First-principles data

r2SCAN+rVV10 gives Rh<sub>Co</sub> in Hf<sub>3</sub>Co<sub>2</sub>Cu<sub>3</sub> (P31m, trigonal) (site fraction 1/6) a density of electronic states g(E) within roughly 0.4 eV on either side of the Fermi level of 0.697 states/eV per atom.
r2SCAN+SOC predicts that Hf2Zr5MoC4N4 (Cm) (far pair) has a density of electronic states g(E) within roughly 0.4 eV on either side of the Fermi level of 0.270 states/eV per atom.
HSE gives LaRhNiGa<sub>2</sub> (P4/nmm, tetragonal) a density of electronic states g(E) within roughly 0.4 eV on either side of the Fermi level of 0.428 states/eV per atom.
OFR2 predicts that Sc4SbS2 (Cmcm) has a density of electronic states g(E) within roughly 0.4 eV on either side of the Fermi level of 0.569 states/eV per atom.
GGA-PBEsol gives Sc<sub>La</sub> (next to 4 Ag, 6 La and 4 Zn) in La<sub>4</sub>AgZn<sub>3</sub> (P4/mmm, tetragonal) (site fraction 1/16) a density of electronic states g(E) within roughly 0.4 eV on either side of the Fermi level of 0.960 states/eV per atom.
r2SCAN+SOC gives L12 PtCu<sub>3</sub> a density of electronic states g(E) within roughly 0.4 eV on either side of the Fermi level of 0.477 states/eV per atom.
r²SCAN predicts that neutral N<sub>i</sub> in PdCu<sub>3</sub> (P6<sub>3</sub>/mmc, hexagonal) (24-atom simulation cell) has a density of electronic states g(E) within roughly 0.4 eV on either side of the Fermi level of 0.318 states/eV per atom.
r²SCAN gives a neutral Ti vacancy in Sr2Ti2O5 (P4/mmm) (36-atom cell) a density of electronic states g(E) within roughly 0.4 eV on either side of the Fermi level of 0.316 states/eV per atom.
r2SCAN+SOC predicts that As substituting for Ge in FeAl6Ge2 (P31m) (1 in 12) (remark: doubtful: the cells may differ in a second way, such as a distortion that only some of them made, so their differences needn't come from the stated change) has a density of electronic states g(E) within roughly 0.4 eV on either side of the Fermi level of 0.262 states/eV per atom.
r2SCAN+SOC predicts that Ga<sub>Al</sub> in Ti<sub>8</sub>Al<sub>2</sub>C<sub>3</sub>N<sub>3</sub> (P-3m1, trigonal) (with 25% gallium) has a density of electronic states g(E) within roughly 0.4 eV on either side of the Fermi level of 0.312 states/eV per atom.
TM predicts that Pt<sub>Ag</sub> (6-fold site) in LaAg<sub>5</sub> (P6/mmm, hexagonal) (site fraction 1/30) has a density of electronic states g(E) within roughly 0.4 eV on either side of the Fermi level of 0.604 states/eV per atom.
r²SCAN predicts that rutile RuO<sub>2</sub> has a density of electronic states g(E) within roughly 0.4 eV on either side of the Fermi level of 0.611 states/eV per atom.
DFT-LDA gives La3YPt8 (Cm) a density of electronic states g(E) within roughly 0.4 eV on either side of the Fermi level of 0.513 states/eV per atom.
HSE predicts that Nb<sub>Ti</sub> in Ti<sub>2</sub>V<sub>3</sub>Fe (R-3m, rhombohedral) (with 12.5% niobium) has a density of electronic states g(E) within roughly 0.4 eV on either side of the Fermi level of 0.525 states/eV per atom.
revTPSS predicts that VFe<sub>2</sub>S<sub>4</sub> (Pm, monoclinic) has a density of electronic states g(E) within roughly 0.4 eV on either side of the Fermi level of 0.630 states/eV per atom.
r²SCAN gives neutral Ca<sub>i</sub> in Ca<sub>5</sub>Si<sub>2</sub>Bi (Fmmm, orthorhombic) (32-atom simulation cell) (remark: doubtful: the average over energy may be far from the value at the Fermi level itself, and can even change the other way) a density of electronic states g(E) within roughly 0.4 eV on either side of the Fermi level of 0.393 states/eV per atom.
GGA-PBEsol predicts that neutral V<sub>Cu</sub> in TiPt<sub>9</sub>Cu<sub>2</sub> (P4/mmm, tetragonal) (48-atom simulation cell) has a density of electronic states g(E) within roughly 0.4 eV on either side of the Fermi level of 0.881 states/eV per atom.
r²SCAN gives Sr2MgPd3Ge4 (P-4m2) a density of electronic states g(E) within roughly 0.4 eV on either side of the Fermi level of 0.455 states/eV per atom.
MS1 gives Mo<sub>3</sub>Al<sub>2</sub>C (P4<sub>1</sub>32, cubic) a density of electronic states g(E) within roughly 0.4 eV on either side of the Fermi level of 0.632 states/eV per atom.
GGA-PBEsol predicts that Au4InSn2 (Pbam) has a density of electronic states g(E) within roughly 0.4 eV on either side of the Fermi level of 0.350 states/eV per atom.
r2SCAN+SOC gives Zr<sub>Pt</sub> in tetragonal Pt<sub>2</sub>Si (site fraction 1/16) a density of electronic states g(E) within roughly 0.4 eV on either side of the Fermi level of 0.399 states/eV per atom.
GGA-PBEsol predicts that As<sub>Si</sub> (5-fold site) in CaZn<sub>4</sub>Si<sub>3</sub> (P4/mmm, tetragonal) (with 8.33% arsenic) has a density of electronic states g(E) within roughly 0.4 eV on either side of the Fermi level of 0.205 states/eV per atom.
optB88-vdW gives neutral Zr<sub>Ir</sub> in ZrNbMoIr (F-43m, cubic) (32-atom simulation cell) a density of electronic states g(E) within roughly 0.4 eV on either side of the Fermi level of 0.542 states/eV per atom.
optB88-vdW gives Se substituting for S (site 4 of 8) in Ta2NbWS8 (P3m1) (1 in 32) (remark: doubtful: the cells may differ in a second way, such as a distortion that only some of them made, so their differences needn't come from the stated change) a density of electronic states g(E) within roughly 0.4 eV on either side of the Fermi level of 0.495 states/eV per atom.
GGA-PBEsol gives Re<sub>Pt</sub> (site 1 of 2) in D024 TiPt<sub>3</sub> (P6<sub>3</sub>/mmc, hexagonal) (site fraction 1/24) (remark: doubtful: the average over energy may be far from the value at the Fermi level itself, and can even change the other way) a density of electronic states g(E) within roughly 0.4 eV on either side of the Fermi level of 0.511 states/eV per atom.
r²SCAN gives a neutral La vacancy (site 1 of 3) in CaLa3Pt2 (Pmc21) (24-atom cell) a density of electronic states g(E) within roughly 0.4 eV on either side of the Fermi level of 0.887 states/eV per atom.
BEEF-vdW gives Sn substituting for Al in Fe7Al4Ge6 (Im-3m) (1 in 8) a density of electronic states g(E) within roughly 0.4 eV on either side of the Fermi level of 0.564 states/eV per atom, a spin polarization near the Fermi level of -61.15 %, a M<sub>tot</sub> per cell of 16.75 μB and a maximum atom-resolved spin moment of 1.624 μB.
r²SCAN gives Ta<sub>3</sub>Mo<sub>2</sub> (P4/mmm, tetragonal) a density of electronic states g(E) within roughly 0.4 eV on either side of the Fermi level of 0.878 states/eV per atom.
r²SCAN gives Sr<sub>Ba</sub> in Ba<sub>2</sub>Au<sub>4</sub>AlGe<sub>3</sub> (P-4m2, tetragonal) (with 25% strontium) a density of electronic states g(E) within roughly 0.4 eV on either side of the Fermi level of 0.409 states/eV per atom.
GGA-PBEsol gives Cu<sub>Pd</sub> in PdPtNi<sub>2</sub>Ge<sub>2</sub> (P4mm, tetragonal) (site fraction 1/4) a density of electronic states g(E) within roughly 0.4 eV on either side of the Fermi level of 0.295 states/eV per atom.
r2SCAN+D3(BJ)-ATM predicts that Zr<sub>5</sub>N<sub>2</sub> (P-1, triclinic) has a density of electronic states g(E) within roughly 0.4 eV on either side of the Fermi level of 0.637 states/eV per atom.
OFR2 gives ordered Sn<sub>0.5</sub>Ge<sub>0.1875</sub>Si<sub>0.3125</sub> (Pm, monoclinic) a density of electronic states g(E) within roughly 0.4 eV on either side of the Fermi level of 0.106 states/eV per atom.